Computed values

At the r2SCAN level, a neutral missing As atom in tetragonal BaCr$_2$As$_2$ [I4/mmm, #139] (arsenic chemical potential at its upper limit) shows a defect formation enthalpy ΔH$_f$ of 2.91 eV.
According to r2SCAN, a neutral missing N atom in orthorhombic Ti$_3$RhN [Cmcm, #63] (nitrogen chemical potential at its upper limit) has a defect formation enthalpy ΔH$_f$ of 4.55 eV.
At the r²SCAN+rVV10 level, a neutral missing Cd atom in tetragonal ordered Mg$_{0.25}$Hg$_{0.5}$Cd$_{0.25}$Te [I$\bar{4}$2m, #121] (cadmium chemical potential at its upper limit) shows a defect formation enthalpy ΔH$_f$ of 2.47 eV.
According to r²SCAN+rVV10, a neutral missing Zn atom in defect chalcopyrite zinc gallium telluride [I$\bar{4}$, #82] (zinc chemical potential at its upper limit) has a defect formation enthalpy ΔH$_f$ of 2.38 eV.
At the r2SCAN level, a neutral missing O atom in rhombohedral perovskite LaCuO$_3$ (oxygen chemical potential at its upper limit) shows a defect formation enthalpy ΔH$_f$ of 1.49 eV.
At the r²SCAN+rVV10 level, a neutral missing S atom in rhombohedral nickel phosphorus trisulfide (NiPS$_3$) [R$\bar{3}$, #148] (sulfur chemical potential at its upper limit) shows a defect formation enthalpy ΔH$_f$ of 1.45 eV.
According to r2SCAN, a neutral missing Ga atom in orthorhombic BiGaO$_3$ [Pcca, #54] (gallium chemical potential at its upper limit) has a defect formation enthalpy ΔH$_f$ of 7.72 eV.
At the r2SCAN level, a neutral missing Sn atom in A15 niobium-tin (tin chemical potential at its upper limit) (remark: ends as Nb on Sn's site beside a vacancy of Nb) shows a defect formation enthalpy ΔH$_f$ of 2.83 eV.
According to r2SCAN, a neutral missing Sn atom in orthorhombic Ti$_2$Sn$_3$ [Cmce, #64] (lattice site 8e, (x, y, z) = (0.25, 0.02, 0.25), at the Sn-rich chemical potential) has a defect formation enthalpy ΔH$_f$ of 1.26 eV.
According to r2SCAN, a neutral missing O atom in monoclinic BiTa$_3$O$_9$ [P2$_1$/m, #11] (Wyck. 4f, frac. coords [0.27, 0.54, 0.47], O-rich regime) has a defect formation enthalpy ΔH$_f$ of 4.99 eV.
According to r2SCAN, a neutral Zn vacancy in Y6Zn23P [Fm-3m] (site 32f at 0.13 0.13 0.13, Zn-rich) has a defect formation enthalpy ΔH$_f$ of 0.78 eV.
According to r2SCAN, a neutral missing Zr atom in orthorhombic zirconia (ZrO$_2$) [Pca2$_1$, #29] (zirconium chemical potential at its upper limit) has a defect formation enthalpy ΔH$_f$ of 15.65 eV.
At the r2SCAN level, a neutral missing P atom in monoclinic AgPS$_3$ [C2/m, #12] (phosphorus chemical potential at its upper limit) shows a defect formation enthalpy ΔH$_f$ of 2.01 eV.
According to r²SCAN+rVV10, a neutral missing N atom in monoclinic C$_6$H$_8$CdCl$_2$N$_2$ [P2$_1$/m, #11] (nitrogen chemical potential at its upper limit) has a defect formation enthalpy ΔH$_f$ of 2.05 eV.
According to r2SCAN, a neutral missing Ba atom in barium tetragermanate-type BaSi$_4$O$_9$ [P321, #150] (barium chemical potential at its upper limit) has a defect formation enthalpy ΔH$_f$ of 11.53 eV.
At the r2SCAN level, a neutral missing Si atom in orthorhombic Sr$_2$Si$_5$N$_8$ [Pmn2$_1$, #31] (Wyckoff position 4b (0.25, 0.67, 0.19), in the Si-rich limit) shows a defect formation enthalpy ΔH$_f$ of 9.45 eV.
At the r2SCAN level, a neutral missing Ru atom in tetragonal BaRu$_6$O$_{12}$ [P4/n, #85] (Wyckoff position 8g (0.08, 0.6, 0.25), Ru-rich limit) shows a defect formation enthalpy ΔH$_f$ of 1.88 eV.
According to r2SCAN, a neutral missing S atom in monoclinic Ag$_2$CdSiSeS$_3$ [Cm, #8] (2a position, fractional coordinates 0.87, 0, 0.7, sulfur-rich environment) has a defect formation enthalpy ΔH$_f$ of 2.34 eV.
At the r2SCAN level, a neutral V vacancy in V5Ge3 [P63/mcm] (site 4d at 1/3 2/3 0, V-rich) shows a defect formation enthalpy ΔH$_f$ of 1.59 eV.
According to r2SCAN, a neutral Ge vacancy in hexagonal Mn3Ge [P63/mmc] (Ge-rich) (remark: ends as Mn on Ge's site beside a vacancy of Mn) has a defect formation enthalpy ΔH$_f$ of 1.90 eV.
According to r2SCAN, a neutral missing O atom in orthorhombic indium molybdate (8d site (0.24, 0.33, 0.49), O-rich conditions) has a defect formation enthalpy ΔH$_f$ of 4.50 eV.
At the r2SCAN level, a neutral missing O atom in monoclinic Sr$_2$Bi$_2$O$_2$Se$_3$ [C2/m, #12] (oxygen chemical potential at its upper limit) shows a defect formation enthalpy ΔH$_f$ of 3.86 eV.
According to r2SCAN, a neutral missing Cl atom in rhombohedral Ba$_2$CuO$_2$Cl [R$\bar{3}$m, #166] (chlorine chemical potential at its upper limit) has a defect formation enthalpy ΔH$_f$ of 4.91 eV.
At the r2SCAN level, a neutral missing Ge atom in tetragonal CuInGeS$_4$ [I$\bar{4}$, #82] (germanium chemical potential at its upper limit) shows a defect formation enthalpy ΔH$_f$ of 2.94 eV.